Computed values

crystal, space group, theory, remark, formation enthalpy [eV per atom]
NbMnN, I41md, PBE, -, -0.43
Cd2HgS2Te, P3m1, r2SCAN, -, -0.48
Al2InGaO6, R3, LDA, doubtful: it includes the strain energy of another functional's geometry, -2.71
Ge3SnSi2N8, #6, PBE, doubtful: it includes the strain energy of another functional's geometry, -0.20
CsAuI2Cl, I4/mmm, PBEsol, -, -0.97
VWS4, #187, PBE, doubtful: it includes the strain energy of another functional's geometry, -0.89
Sn3SiC4, #215, PBE, -, 0.56
TiPbCl6, #146, PET-MAD-S 1.6+D3(BJ) (machine-learned potential), -, -1.70